Q: What does HSE give for Cs2SbOCl5 (I4mm)?
A: The heat of formation is -1.39 eV atom⁻¹.

Task: estimate the GGA-PBEsol result for Ti2AuZn (I4/mmm).
Answer: heat of formation -0.34 eV atom⁻¹

Q: What does vdW-DF-cx give for In7Sn3 (C2/m) (remark: doubtful: it includes the strain energy of another functional's geometry)?
A: The heat of formation is -0.01 eV atom⁻¹.

Task: estimate the BEEF-vdW result for CsGeSb (P3m1).
Answer: heat of formation -0.27 eV atom⁻¹

Q: What does HSE give for Zr6PtCu (Pm-3)?
A: The heat of formation is -0.28 eV atom⁻¹.

Q: What does r²SCAN-L give for ScTiN (P-6m2)?
A: The heat of formation is -1.24 eV atom⁻¹.

Q: What does HSE give for YZn2Ga (Amm2) (remark: doubtful: it includes the strain energy of another functional's geometry)?
A: The heat of formation is -0.49 eV atom⁻¹.

Q: What does PET-OMAD-S (machine-learned potential) give for LiZrPdAl (F-43m)?
A: The heat of formation is -0.61 eV atom⁻¹.

Q: What does PET-OMat-S (machine-learned potential) give for Sc2Ni3Rh3B4 (Cmmm)?
A: The heat of formation is -0.55 eV atom⁻¹.

Task: estimate the MS-PBEl result for Ag2InGaSe2Te2 (C2).
Answer: heat of formation -0.33 eV atom⁻¹

Task: estimate the MACE-MPA-0 (machine-learned potential) result for LaAg4In (F-43m).
Answer: heat of formation -0.27 eV atom⁻¹

Q: What does PET-OMAD-S (machine-learned potential) give for Ba2ZnAl (R3m)?
A: The heat of formation is -0.16 eV atom⁻¹.